Simulation summary

| crystal | space group | system | functional | remark | Zr 3d BE shift referenced to the zirconium-on-yttrium defect with charge +1 [eV] |
|---|---|---|---|---|---|
| cubic Y2O3 | Ia-3 | F on O's site next to Zr on Y's site, charge 0, on the Y site with 6 O at 2.25 to 2.33 Å, atom: Zr with 5 O at 2.07 to 2.41 Å, part of the defect | HSE06 ΔSCF on r2SCAN geometries | such values missed their lab check, which had only other elements | -2.26 |